DFT results

Crystal, Space group, Case, Functional, Remark, Theoretical band gap [eV], experimental value
In2Al3As3Sb2, Imm2, +0.5% biaxial strain in the (001) plane, HSE06 hybrid DFT, -, 1.04, -
KErS2, P63/mmc, -, HISS, -, 3.67, -
monoclinic Sr2As2O2Se3, C2/m, -, B1WC, -, 1.50, -
Hf4SiC3, P63/mmc, -, LDA (VWN), -, 0.00, -
monoclinic Al2Ti2O7, C2/c, +2.25% strain applied along the [001] axis, HSE06 hybrid DFT, -, 5.52, -
cubic La3Te4, I-43d, "+2% [110] uniaxial strain, lateral dimensions fixed", GGA-PBEsol, -, 0.00, -
chalcopyrite AgInSe2, I-42d, -, M06-SX, -, 1.16, "band gap 1.24 eV (chalcopyrite, direct)"
tetragonal Cd2SeTe, P-4m2, "+3% [100] uniaxial strain, lateral dimensions fixed", r2SCAN meta-GGA, -, 0.79, -
C10H10AuN2S8, P-1, -, GW (G₀W₀@r2SCAN), doubtful, 0.86, -
orthorhombic CuHg2GaS4, Ama2, -, r2SCAN meta-GGA, -, 0.00, -
antifluorite Mg2Ge, Fm-3m, +2% uniaxial strain along [001], DFT-LDA, doubtful: the gap is so narrow that the bands may be crossed or inverted, 0.08, unstrained Mg2Ge (Fm-3m): band gap 0.57 eV
K2BrI, P4/mmm, -, r2SCAN0, -, 6.17, -
orthorhombic VRhCoIr, Pmmm, biaxially strained by -0.8% in the (001) plane, GGA-PBEsol, -, 0.00, -
orthorhombic C2H3P, Cmc21, under 1.5 GPa, vdW-DF3-opt2, -, 2.73, -
tetragonal Ti2Cr, I4/mmm, biaxially strained by +1.5% in the (001) plane, DFT-LDA, -, 0.00, -
SnGeSe2, Pmn21, +1% uniaxial strain along [100], GW (G₀W₀@PBEsol), -, 0.85, -
monoclinic Lu2AlNbO7, Cm, -, GGA-PBEsol, -, 4.11, -
triclinic C12H8N2O4, P-1, -, MS0, -, 2.77, -
tetragonal Hf4Fe2IrRh, P4/mmm, -, PBEsol+DMFT, -, 0.00, -
orthorhombic Zr2As2Te, Immm, -, M11-L, -, 0.00, -
trigonal TaFeTe2, P3m1, uud spin arrangement, DFT-LDA, -, 0.00, -
monoclinic Ca2ZrSnS6, P21/c, biaxially strained by +0.8% in the (001) plane, GGA-PBEsol, -, 0.63, -
rhombohedral LaInS2, R-3m, biaxially strained by -1.5% in the (0001) plane, evGW0@r2SCAN, -, 2.36, -
triclinic C14H12Cl6Si2, P-1, biaxially strained by +1% in the (001) plane, B3LYP, -, 5.60, -